First-principles data

compound & system & theory & remark & result \\
\hline
interstitial N in the subsurface of Si-terminated NbSi$_2$(10$\bar{1}$2) & least strongly bound atom of the N adlayer (9.8 nm⁻², 10 per cell), lowest-energy site at a depth of up to 2.15 Å, other adatoms remaining on the surface & rev-vdW-DF2 & the layer reconstructs the surface, and other reconstructions may be lower & signed vertical distance of N above the clean slab's top atoms -1.03 Å; r(N–nearest Si) 1.76 Å; r(N–nearest Nb) 2.09 Å; distance from N to its nearest N neighbor in the adlayer 2.51 Å; net charge on nitrogen (Bader partitioning) -1.96 e \\
first-order saddle point for N diffusion into the ferromagnetic Ni(111) surface & N coverage 2.1 atoms/nm², between the most stable surface site and the most stable subsurface site up to 2.15 Å deep & rev-vdW-DF2 & - & signed vertical distance of N above the clean slab's top atoms -0.23 Å; r(N–nearest Ni) 1.72 Å; net charge on nitrogen (Bader partitioning) -0.91 e; magnetic moment change of the slab -2.1 μB \\